Computed values

When the reaction Ru(CH2)Cp(CO)2* → RuCp(CO)2* + CH2* on Ru(0001) is calculated with rev-vdW-DF2 (remark: this method missed its lab check), the reaction barrier measured from the adsorbed reactant is 0.04 eV.

We ran rev-vdW-DF2 on surface decomposition of AlFI3* to AlFI2* + I* on the Al termination of Al3Ti(110) (remark: this method missed its lab check) and found that its reaction barrier measured from the adsorbed reactant is 0.54 eV.

We ran optB88-vdW//rev-vdW-DF2 on the reaction PFO* → PF* + O* on Rh(111) (remark: the same calculation in rev-vdW-DF2 missed its lab check) and found that its reaction barrier measured from the adsorbed reactant is 1.35 eV.

When the reaction CH4* → CH3* + H* on Al-terminated RuAl(100) precovered with 7.4 CH3 per nm² (in-plane cell area 1.07 nm²) is calculated with optB88-vdW//rev-vdW-DF2 (remark: the same calculation in rev-vdW-DF2 missed its lab check on clean surfaces' barriers; the layer rearranges into a higher form than its reference, and a lower one may exist), the reaction barrier measured from the adsorbed reactant is 1.89 eV, the transition-state energy relative to the separately adsorbed products is 1.14 eV, the transition-state energy referenced to the vapor-phase reactant is 1.72 eV and the transition-state energy relative to that on the clean surface, both referenced to the gas phase is 0.31 eV.

When the reaction BHF* → BF* + H* on Ir(111) is calculated with RPBE//rev-vdW-DF2 (remark: the saddle is mainly another motion than the bond's breaking), the reaction barrier measured from the adsorbed reactant is 0.08 eV.

When BH2Cl(a) → BHCl(a) + H(a) on the Mo(111) facet is calculated with RPBE//rev-vdW-DF2 (remark: the barrier may be far too high, as the path may not begin at the reactant's lowest pose; a reactant or product has no intact minimum; further bonds break past the saddle), the reaction barrier measured from the adsorbed reactant is 0.42 eV and the transition-state energy referenced to the vapor-phase reactant is -1.44 eV.

When the bond-breaking step that turns adsorbed Al(CH2CHCH2)Cl into adsorbed Al(CH2CHCH2) plus chlorine adatom on Al/Rh-terminated RhAl(110) is calculated with rev-vdW-DF2 (remark: this method missed its lab check), the reaction barrier measured from the adsorbed reactant is 0.56 eV.

When the reaction Al(N(CH3)2)2(iPr-amd)* → Al(N(CH3)2)2* + iPr-amd* on Al-terminated θ-CuAl2(001) (iPr-amd: N,N'-diisopropylacetamidinate) is calculated with rev-vdW-DF2 (remark: this method missed its lab check; the surface itself rearranges; a much lower path may exist; DFT didn't follow the whole path), the reaction barrier measured from the adsorbed reactant is 2.18 eV and the transition-state energy referenced to the vapor-phase reactant is -0.04 eV.

When (CH3)3CN ligand loss from Mo((CH3)3CN)(NH)* to give Mo(NH)* and (CH3)3CN* on the Mo/N-terminated β-Mo2N(001) surface is calculated with r²SCAN+rVV10//rev-vdW-DF2 (remark: the same calculation in rev-vdW-DF2 missed its lab check; the program warned about an electronic state; only an estimate, as no saddle converged), the reaction barrier measured from the adsorbed reactant is 1.58 eV.

We ran optB88-vdW//rev-vdW-DF2 on the reaction Al(C2H5)Br* → Al(C2H5)* + Br* on Al/Sc-terminated Al3Sc(111) (remark: the same calculation in rev-vdW-DF2 missed its lab check) and found that its reaction barrier measured from the adsorbed reactant is 0.11 eV.

We ran r²SCAN+rVV10//rev-vdW-DF2 on MoO2I(ads) → MoO2(ads) + I(ads) on Si-terminated tetragonal MoSi2(112) (remark: the same calculation in rev-vdW-DF2 missed its lab check; the surface itself rearranges) and found that its reaction barrier measured from the adsorbed reactant is 0.08 eV.

When SiBrI2(ads) → SiI2(ads) + Br(ads) on C54-TiSi2(131) (Si/Ti termination, a < b < c) is calculated with optB88-vdW//rev-vdW-DF2 (remark: the same calculation in rev-vdW-DF2 missed its lab check), the reaction barrier measured from the adsorbed reactant is 0.13 eV.